## rutile tin dioxide, C atom occupying an O lattice site, spin-polarized, total moment 0 μB at charge state +4 and 1 μB at charge state +3, not the lowest-energy structure but a metastable one at charge state +3
DD-r2SCAN results
remark: it has rearranged away from the named sites; one charge is never the lowest (negative U); the same atoms are lower as another defect; an unsure charge correction
mass-weighted displacement ΔQ between the charge states (+4/+3): 3.26 amu^½ Å
largest displacement of an atom between the charge states (+4/+3): 0.21 Å